Computed values

Compound  Case  Functional  Remark  net number of unpaired electrons at 0.6 Å
isolated neutral F–Sn diatomic system  unrestricted formalism, lowest electronic state obtained  scalar-relativistic Hartree-Fock  unlike r2SCAN's  3